Simulation summary

According to r2SCAN+rVV10, the reaction In-O + HF → In-F + H-O of one molecule with one In-O bond in a-InGaZnO4 (at one 2.15 Å bond picked as typical, with the attacked In bonded to 5 O, and the leaving O to 1 Ga, 1 Zn and 2 In at angles of 105°, 106° and 120° to the bond, before the molecule comes) (remark: a learned potential made the glass) has a net Bader charge of the indium atom under attack of 1.89 e and a net atomic charge of the leaving O from Bader analysis of -1.27 e.